| compound | symmetry | system | method | result |
|---|---|---|---|---|
| (110)-oriented Tl2Pd surface | I4/mcm | slab: large | the study of adsorption in BEEF-vdW (on RPBE's structures) | Bayesian error estimate σ for the adsorption energy of hydrogen (BEEF-vdW) 0.11 eV; Bayesian error estimate σ for the adsorption energy of sulfur (BEEF-vdW) 0.16 eV; BEEF-vdW ensemble uncertainty in the adsorption energy difference between H and S 0.11 eV |
| (100)-oriented filled skutterudite Fe4NdP12 surface | - | - | the study of adsorption in BEEF-vdW (on RPBE's structures) | Bayesian error estimate σ for the adsorption energy of hydrogen (BEEF-vdW) 0.06 eV; Bayesian error estimate for the CO adsorption energy (BEEF-vdW) 0.12 eV; σ_BEEF-vdW(ΔE_ads(H) − ΔE_ads(CO)) 0.12 eV |
| (110)-oriented Heusler SnTiCo2 surface | - | - | the study of adsorption in BEEF-vdW (on RPBE's structures) | Bayesian error estimate σ for the adsorption energy of hydrogen (BEEF-vdW) 0.06 eV; Bayesian error estimate σ for the adsorption energy of nitrogen (BEEF-vdW) 0.26 eV; BEEF-vdW ensemble uncertainty in the adsorption energy difference between H and N 0.25 eV |
| (221)-oriented Pd5Li3 surface | Cmmm | - | the study of adsorption in BEEF-vdW (on RPBE's structures) | Bayesian error estimate σ for the adsorption energy of hydrogen (BEEF-vdW) 0.11 eV; Bayesian error estimate σ for the adsorption energy of sulfur (BEEF-vdW) 0.20 eV; BEEF-vdW ensemble uncertainty in the adsorption energy difference between H and S 0.15 eV |
| (100)-oriented A15 SnZr3 surface | Pm-3n | - | the study of adsorption in BEEF-vdW (on RPBE's structures) | Bayesian error estimate σ for the adsorption energy of hydrogen (BEEF-vdW) 0.08 eV |
| Nb5Ga4 | P63/mcm | (10-10) surface | the study of adsorption in BEEF-vdW (on RPBE's structures) | Bayesian error estimate σ for the adsorption energy of hydrogen (BEEF-vdW) 0.06 eV; Bayesian error estimate for the OH adsorption energy (BEEF-vdW) 0.24 eV; σ_BEEF-vdW(ΔE_ads(H) − ΔE_ads(OH)) 0.21 eV |
| Zr2Co2Pb | Cmmm | (010) surface | the study of adsorption in BEEF-vdW (on RPBE's structures) | Bayesian error estimate σ for the adsorption energy of hydrogen (BEEF-vdW) 0.05 eV |
| Ag2Ga | P-62m | (11-21) surface, slab: large | the study of adsorption in BEEF-vdW (on RPBE's structures) | Bayesian error estimate σ for the adsorption energy of hydrogen (BEEF-vdW) 0.12 eV; Bayesian error estimate for the CO adsorption energy (BEEF-vdW) 0.16 eV; σ_BEEF-vdW(ΔE_ads(H) − ΔE_ads(CO)) 0.09 eV |